Co in #194, sulfur diffusing interstitially, FM, at the highest saddle point for 3D diffusion, S coordinated by 9 Co; RPBE; lower vibrational energy ħω of S perpendicular to the migration path (host atoms fixed) 65 meV; ħω of S (stiffer of two modes perpendicular to the path, fixed host) 65 meV